DFT results

* unsupported 6-cation-layer (100) slab cleaved from ferroelectric o-Hf0.5Zr0.5O2 (Pca21), polar c axis, alternating Hf/Zr planes, 2 × (O → 2 F) per 26 Å² surface cell on each side: r2SCAN+rVV10 (remark: not checked against measurements) σ_surf along the 5.04 Å cell vector (tension-positive convention) 0.36 N/m, surface stress perpendicular to the 5.04 Å cell edge (tensile positive) -0.56 N/m, surface shear stress magnitude along the 5.04 Å cell vector 0.76 N/m
* unsupported 8-cation-layer (110) slab cleaved from ferroelectric o-HfO2 (Pca21), c as the polar axis, uptake of 1 H2O per surface in a 36 Å² cell: r2SCAN+rVV10 (remark: not checked against measurements) σ_surf along the 5.04 Å cell vector (tension-positive convention) -1.88 N/m, surface stress perpendicular to the 5.04 Å cell edge (tensile positive) 0.88 N/m, surface shear stress magnitude along the 5.04 Å cell vector 0.01 N/m